ordered Cs1.5Na0.5HgCl4 (#164); r2SCAN+rVV10; electrons per atom (filled shells, Cs 5p) 6.0; band centre from the valence band top (filled shells, Cs 5p) -6.22 eV; electrons per atom (filled shells, Hg 5d) 10; band centre from the valence band top (filled shells, Hg 5d) -5.10 eV; electrons per atom (filled shells, Cl 3p) 5.7; band centre from the valence band top (filled shells, Cl 3p) -1.11 eV
CaSc2In2 (#127); r²SCAN; electrons per atom (filled shells, Sc 3d) 1.9; band centre from the Fermi level (filled shells, Sc 3d) -1.38 eV; electrons per atom (filled shells, In 5s) 1.3; band centre from the Fermi level (filled shells, In 5s) -5.84 eV; electrons per atom (filled shells, In 5p) 2.8; band centre from the Fermi level (filled shells, In 5p) -2.10 eV